When Ti/Mo(110) (single adatom, 3% biaxial compression) is calculated with r2SCAN+rVV10, the nearest-neighbour distance to Mo at the saddle point for the most facile hop is 2.48 Å, the Δz from the clean surface's topmost atom, at the saddle point of the hop with the lowest activation energy is 2.02 Å, the net atomic charge from Bader analysis at the saddle of the easiest hop is 0.80 e and the magnitude of the adatom's Hirshfeld spin moment at the transition state of the lowest-barrier hop is 1.20 μ_B.